| crystal | space group | system | experimental value | functional | remark | result |
|---|---|---|---|---|---|---|
| SnWO5 | Pm, #6 | biaxially strained by -1% in the (001) plane | - | PBE0@PBE | - | calculated band gap 2.91 eV |
| Ge2Au2Te5 | P-3m1, #164 | cell parameters taken from Ge2Ga2Te5 | - | r2SCAN+rVV10 | - | average nearest-neighbor distance 2.929 Å; average of the 3 shortest interatomic distances from the Au site 2.851 Å |
| ordered Mg0.25Cd0.25Zn0.5S | Pm, #6 | - | - | PBE0 | - | calculated band gap 3.70 eV |
| NbRh | P4/mmm, #123 | - | - | rSCAN | - | near-Fermi-level density of states (DOS, window half-width ≈ 0.2 eV) 0.798 states/eV per atom; Fermi velocity averaged over the Fermi surface 6.279 10⁵ m/s |
| ordered Hg0.5Zn0.5Se0.25Te0.75 | Pm, #6 | biaxially strained by -2% in the (001) plane | - | DFT (PBE) | - | strain-induced change in total energy 6.776 meV atom⁻¹; mean biaxial stress (tension positive) -1.620 GPa |
| InScNAs | P3m1, #156 | - | - | DFT (PBE) | without LO-TO splitting | ω_max(Γ) 453 1/cm |
| TiSn2S6 | P-3m1, #164 | biaxially strained by -1.2% in the (0001) plane | - | DFT-LDA | - | hole eff. mass (directional harmonic avg.) 0.891 mₑ |
| Ca3Hf3Al2C2 | P-4m2, #115 | - | - | revTPSS | - | near-Fermi-level density of states (DOS, window half-width ≈ 0.2 eV) 0.334 states/eV per atom |
| HfZrN2 | P-3m1 | - | - | DFT-LDA | - | volume 11.4 Å³ per atom |
| BaCuTiO4 | I4mm | at 8 GPa | - | DFT (PBE) | doubtful | near-Fermi-level density of states (DOS, window half-width ≈ 0.2 eV) 0.093 states/eV per atom |
| ordered As2S1.5Se1.5 | - | sheet | - | HSE06@PBE | doubtful | valence band maximum below the vacuum level 5.62 eV |
| TiReS2Se2 | P-6m2, #187 | cell parameters taken from WReS2Se2 | - | PBE+D3(BJ) | - | magnetic moment 0.00 μ_B/atom |
| Zr2CN | Fd-3m, #227 | - | - | DFT (PBE) | doubtful: it includes the strain energy of another functional's geometry | energy relative to the ordered R-3m structure 0.031 meV atom⁻¹ |
| Ga2InN3 | Immm | on the lattice of Sc2InN3 | - | SevenNet-0+D3(BJ) (machine-learned potential) | without LO-TO splitting | ω_max(Γ) 472 1/cm |
| ZrWN2 | P4/mmm, #123 | under 1.5 GPa pressure | - | DFT (PBEsol) | - | volume 10.7 Å³ per atom |
| MnP-type CrP | - | - | - | DFT (PBEsol) | - | near-Fermi-level density of states (DOS, window half-width ≈ 0.2 eV) 0.817 states/eV per atom |
| ordered In0.5Al0.5P0.5As0.5 | R3m, #160 | - | - | PBEsol+D3(BJ) | without LO-TO splitting | ω_max(Γ) 430 1/cm |
| GeBiSbTe4 | I-4m2 | - | GeBiSbTe4 (trigonal, R-3m): band gap 0.2 eV | PBEsol+SOC | - | calculated band gap 0.00 eV |
| In5GaP6 | Cm, #8 | - | - | DFT (PBE) | - | volume 25.4 Å³ per atom |
| Pb2HgGa2O6 | R-3m, #166 | - | - | HSE06@PBE | - | calculated lowest direct bandgap 2.989 eV |
| LaTaO4 | P2/c, #13 | under +4.5% shear between [001] and [010] | - | DFT (PBE) | - | hole eff. mass (directional harmonic avg.) 1.944 mₑ; strain-induced change in total energy 5.650 meV atom⁻¹; shearing stress (τ) 2.853 GPa |
| LaY3O6 | R3, #146 | biaxially strained by -1% in the (0001) plane | - | vdW-DF-cx | - | calculated lowest direct bandgap 4.670 eV |
| ScSbS3 | - | sheet | - | DFT (PBEsol) | doubtful | electron affinity 4.14 eV |
| IrPt7Si8 | Pm | - | - | PET-OMat-S (machine-learned potential) | - | formation energy from the elements -0.69 eV per atom |
| La2YScO6 | P3m1, #156 | - | - | SCAN | - | formation energy from the elements -3.76 eV per atom |
| SrIn2Ag | P4/mmm, #123 | - | - | DFT (PBEsol) | - | lowest Γ-point phonon frequency excluding acoustic modes (imaginary reported as negative) 72.06 1/cm |
| B2NP | P-3m1, #164 | - | - | rVV10 | - | bulk modulus B0 86 GPa |
| PdNi | P-6m2 | spins ferromagnetic | - | DFT (PBE) | - | lattice parameter along the a axis 2.706 Å; cell length c 4.225 Å; theoretical density 10.23 g cm⁻³; average nearest-neighbor distance 2.628 Å |
| SrMg3 | P6_3/mmc, #194 | biaxially strained by +0.75% in the (0001) plane | - | DFT (r2SCAN) | - | calculated band gap 0.00 eV |
| Ca2NCl | R-3m, #166 | -1% [0001] uniaxial strain | - | DFT (r2SCAN) | - | calculated band gap 2.65 eV |
| SnMoS2Se2 | - | sheet | - | DFT (r2SCAN) | - | work function 5.55 eV |
| CuGaSSe | Cc, #9 | under 4 GPa pressure | - | DFT (PBEsol) | - | conduction-band effective mass 0.10 mₑ |